formula	theory	nearest surface N distance from adsorbate C [Å]	nearest surface Ti distance from adsorbate C [Å]	intramolecular C–H bond length of the adsorbed species [Å]
CH adsorbed on the N/Ti termination of TiN(100)	rev-vdW-DF2	1.41	2.19	1.11